Ti6SiC2 in #174 was studied in revTPSS (remark: doubtful: it includes the strain energy of another functional's geometry), where its mixing energy relative to Ti2Si and Ti2C in the P-62m structure equals -22.43 meV/atom.